Computed values

| Compound | Case | Functional | Remark | Result |
|---|---|---|---|---|
| reaction SiH3Cl* → SiH2Cl* + H* on Si-terminated TaSi2(10-12) precovered with 3.9 N(CH3)2 per nm² | periodic surface cell of 1.53 square nanometres | optB88-vdW//rev-vdW-DF2 | the same calculation in rev-vdW-DF2 missed its lab check on clean surfaces' barriers; the saddle has no imaginary mode on a rigid slab; the layer rearranges into a higher form than its reference, and a lower one may exist; it binds differently on the clean surface | ΔE_TS relative to the clean surface (gas-phase reference for both) 0.66 eV |
| reaction Ir(CH2CHCHCH2)Cp(g) + 1/2 CH3CH(CH3)OH(g) → Ir(s) + CpH(g) + CH2CHCHCH2(g) + 1/2 CH3C(CH3)O(g) | - | CCSD(T) with measured sublimation enthalpies | - | ΔH(298 K) of reaction 0.26 eV |